Simulation summary

crystal  space group  method  remark  highest phonon wavenumber at q = 0 (without LO–TO splitting) [1/cm]
tetragonal Rb<sub>2</sub>CdF<sub>2</sub>Cl<sub>2</sub>  I4/mmm, tetragonal  vdW-DF3-opt2  without LO-TO splitting  317